DFT results

Within HSE06 on r2SCAN geometries, an O atom (bonded to 3 In and 1 Ga at 1.95 to 2.29 Å) in amorphous phase of InGaZnO4 (270 K/ps quench) (defect-free quenched configuration #3) (remark: such values missed their lab check; a learned potential made the glass) is found to have a C_Q (e²qQ/h) of ¹⁷O of -2.57 MHz.
A pair made of Sn at the Si position and a native O interstitial in alpha-quartz silicon(IV) oxide (P3221, no. 154) (charge +2, spin 1, about C1 symmetry, nucleus: O with 2 Si at 1.57 to 1.65 Å, 3.43 Å from the atom with the most spin) was studied in PBEsol on HSE06 geometries, where its isotropic part of the ¹⁷O hyperfine tensor equals -4.11 MHz, its b(¹⁷O) in A∥ = a + 2b equals -2.15 MHz, its ¹⁷O quadrupole coupling constant equals -4.72 MHz and its spin-up minus spin-down electron count in the atom's Voronoi cell equals 0.025 electrons.
Within r2SCAN ΔSCF, a pair made of substitutional In and substitutional Pt in c-elemental silicon (charge -1, atom: Si with 3 Si at 2.31 to 2.35 Å and 1 Pt at 2.32 Å, 2.3 Å from the defect) (remark: such values missed their lab check; one k-point can split like atoms by about 0.3 eV; the frozen core may make Si's shifts 10 to 20% too large) is found to have a Si 2p BE shift vs. pristine crystal of -0.93 eV, an initial-state component of the silicon 2p XPS chemical shift, referenced to the defect-free host of -0.89 eV and a final-state relaxation contribution to the Si 2p BE shift from the perfect-lattice value of -0.04 eV.
Within scalar-relativistic MP2, an isolated S⁰–I⁰ atom pair (spin-polarized (unrestricted), lowest state found) (remark: unlike r2SCAN's) is found to have a number of excess majority-spin electrons at a distance of 0.9 Å of 1.
Within PBEsol on r2SCAN geometries, Pd on Ru's site at the top of the slip by 1/3[-12-10] on (10-10) in Ru (P63/mmc) (remark: not checked against measurements; the reference site may not be converged) is found to have a segregation energy at the site closest to the fault plane (negative = bound) of -0.323 eV.
An interstitial C atom in monoclinic hafnium(IV) oxide (total magnetization (μB): 0 for q = +2, 1 for q = +1) was studied in DFT-r2SCAN (remark: such values missed their lab check), where its lattice relaxation energy in charge state +2, starting from the relaxed structure of charge state +1 equals 1.57 eV, its electron–phonon coupling strength (Huang–Rhys factor) in charge state +2, from the geometry of charge state +1 equals 36, its effective phonon energy at charge +2, +2/+1 configuration coordinate equals 39 meV, its lattice relaxation energy in charge state +1, starting from the relaxed structure of charge state +2 equals 1.28 eV, its electron–phonon coupling strength (Huang–Rhys factor) in charge state +1, from the geometry of charge state +2 equals 29 and its effective phonon energy at charge +1, +2/+1 configuration coordinate equals 38 meV.
Within optB88-vdW//rev-vdW-DF2, the reaction SiCH3* + H* → CH4* + Si* on Si-terminated C54-TiSi2(111) (remark: not checked against measurements; the surface itself rearranges) is found to have a ΔE_rxn (species adsorbed separately) of 0.08 eV.